Calculated properties

- Ca₂MnPd₉ in P4/mmm, V_Pd (q = 0) center (site 3 of 4), 24-atom supercell, elemental reference states: DFT-LDA (remark: doubtful: it includes the strain energy of another functional's geometry) formation energy 1.31 eV
- BeTl₂GeTe₄ in I4̄2m: r2SCAN meta-GGA calculated largest energy gap near the Fermi level 0.765 eV, calculated gap between the highest occupied and lowest unoccupied levels 0.765 eV
- Pt₄NiCu₁₁ in Fmmm, Pt_Cu (q = 0) center (site 5 of 5), periodic cell with 32 atoms: r2SCAN meta-GGA average outward breathing displacement of the defect's nearest neighbours 0.039 Å, max. displacement of host atoms 0.080 Å
- TaW₃Se₈ in P6̄m2, Sb_W center (site 2 of 2), 1-in-9 replacement: rev-vdW-DF2 lattice constant a 3.396 Å, c lattice constant 25.89 Å, mean dopant-site bond length (CN = 6) 2.762 Å, relative change in volume per atom 2.773 %
- Ru₆Al₅P in Immm, V_Ru (q = 0) center (next to 7 Al, 1 P and 6 Ru), 24-atom supercell, elemental reference states: r2SCAN meta-GGA formation energy 1.79 eV
- BaCa₂Au₂ in I4/mmm: vdW-DF2 electronic density of states near the Fermi level (within about 0.4 eV) 0.771 states/eV per atom
- LaLuW₃O₁₂ in Cc: HSE06 hybrid DFT (remark: doubtful: it includes the strain energy of another functional's geometry) La₂W₃O₁₂–Lu₂W₃O₁₂ mixing energy (C2/c endmembers as reference) 9.412 meV atom⁻¹
- Y₂S₂Te in Immm: HSE12 bulk modulus 51 GPa